* SiGe [I-4m2], +1% strain applied along the [110] axis: r2SCAN strain-induced change in total energy 0.828 meV/atom, axial stress under uniaxial loading (tensile positive) 1.197 GPa
* GeSi2N4 [Cc], +1% biaxial strain in (010), no Poisson relaxation: GFN1-xTB (tight binding) strain-induced change in total energy 2.879 meV/atom, mean in-plane stress σ∥ (positive = tensile) 4.186 GPa
* ZnMnTe2 [Pmmm], +1.5% biaxial strain in the (010) plane: SevenNet-l3i5 (machine-learned potential) strain-induced change in total energy 2.831 meV/atom, mean in-plane stress σ∥ (positive = tensile) 1.258 GPa
* AlB5N6 [P-62m], ε_biax = +3% in the (0001) plane: PET-OMAD-S+D3(BJ) (machine-learned potential) strain-induced change in total energy 48.60 meV/atom, mean in-plane stress σ∥ (positive = tensile) 26.45 GPa
* Cu7Al2Ga2 [P-6m2], +2% strain applied along the [1-100] axis: PET-MAD-S 1.6 (machine-learned potential) strain-induced change in total energy 2.632 meV/atom, axial stress under uniaxial loading (tensile positive) 3.195 GPa
* GeHfO4 [Cmmm], -2.4% strain applied along the [001] axis: SevenNet-l3i5 (machine-learned potential) strain-induced change in total energy 6.687 meV/atom, axial stress under uniaxial loading (tensile positive) -8.014 GPa
* MoSeTe, ultrathin sheet, strained +4.5% along both in-plane axes: PBEsol strain-induced change in total energy 46.97 meV/atom, mean in-plane stress (σxx + σyy)/2 (negative in compression) 4.534 N/m
* ZrTiCl8 [P2], ε_biax = +1% in the (001) plane: CHGNet 0.3.0+D3(BJ) (machine-learned potential) strain-induced change in total energy 0.487 meV/atom, mean in-plane stress σ∥ (positive = tensile) 0.314 GPa